According to DFT (LDA), S2 Se2 Sn1 Ti1 [Pm, monoclinic] (on the lattice of HfSnS2Se2) has a density of states N(E) averaged over approximately E$_F$ ± 0.2 eV of 0.291 states/eV per atom.